At the r²SCAN+rVV10 level, a free-standing (101) film of 6 cation layers cut from anatase (I41/amd) TiO2 (2×1 cell, bare, doped with 2 N for O and 1 O vacancy per 39 Å² cell, dopants in the outermost cation layer) (remark: this method missed its lab check) shows a segregation energy from the film's middle (negative if favorable) of -0.139 eV per N.
At the r2SCAN level, cubic ZnS (F-43m) doped with Cl on 1.56% of the S sites (4.0×10²⁰ cm⁻³) (neutral dopants in a periodic supercell, undoped r2SCAN lattice parameters, without SOC) (remark: the same calculation in HSE06 missed its lab check) shows a calculated change in the band gap (undoped host with as many electrons in jellium) of -0.009 eV, a rise of the absorption edge (undoped host with as many electrons in jellium) of 0.786 eV, an optical effective mass (undoped host with as many electrons in jellium) of 0.359 m_e and a unscreened plasma energy (undoped host with as many electrons in jellium) of 1.24 eV.
At the r2SCAN level, the point defect Pd_{Mg} in rock-salt magnesia (total magnetization (μB): 1 for q = +1, 2 for q = 0) (remark: the carrier changes its orbital on the way; from an extrapolated curve; such barriers missed their lab check, and real ones can be far lower) shows a classical capture barrier from the configuration-coordinate curves (hole capture at charge 0) of 0.03 eV.
According to rev-vdW-DF2 on r²SCAN+rVV10 geometries, one N2 molecule in non-crystalline Hf2Si2O5N2 (min.-energy site, 1 cell, d(center–nearest atom) = 2.42 Å in pristine glass, min. contact d(N···O) = 2.57 Å) (remark: not checked against measurements; a learned potential made the glass) has a solution energy (from the free gas, negative if bound) of 0.41 eV.
According to PBEsol on r²SCAN geometries, an extra Sb atom in amorphous Ti47N33O20 (relaxed from the largest voids, mean over sites) (remark: the same calculation in r2SCAN missed its lab check; a learned potential made the glass; other atoms move most in some hops; the glass settled further at some sites; single hops understate the barrier to diffusion) has a barrier of the easiest single hop of 2.43 eV and a solution energy at the easiest hop's saddle (against bulk Sb) of 2.74 eV.
At the r2SCAN level, the point defect Y_{C} in carbon in Fd-3m (total magnetization (μB): 1 for q = 0, 0 for q = -1) (remark: such energies were too low in their lab check) shows a vertical emission energy if radiative (electron capture at charge 0) of 2.06 eV, a vertical photoionization energy (electron release from charge -1) of 2.86 eV, a vertical emission energy if radiative (hole capture at charge -1) of 1.50 eV and a vertical photoionization energy (hole release from charge 0) of 2.30 eV.
According to PBE0-D3(BJ)/SMD//B3LYP-D4, H2PO4⁻-mediated Si–N bond breaking in the Si(NH2)2(OH)-N(SiH3)2 cluster model of silicon nitride in water (plus 3 explicit H2O, etchant conc. 1 M, proceeding associatively on a path other than the lowest found) (remark: this method missed its lab check; ωB97M-V's Si-N barriers are far below those from measured etch rates) has a Gibbs energy barrier at 25 °C (largest rise from the reactants or any minimum reached first) of 33.5 kJ/mol.
At the DD-PBE0 on HSE06 geometries level, Ga_{Si}–Ga_{Si} in 4H-silicon carbide in P6_3mc (4H polytype, charge -1, spin 1/2, on the hexagonal site of Si and the hexagonal site of Si, about Cs symmetry, nucleus: Si with 4 C at 1.83 to 1.89 Å, 1.83 Å from the atom with the most spin) (remark: the isotropic part lacks core polarization) shows an isotropic ²⁹Si hyperfine coupling a of 16.8 MHz and an axial ²⁹Si hyperfine coupling b (A∥ = a + 2b) of -0.13 MHz.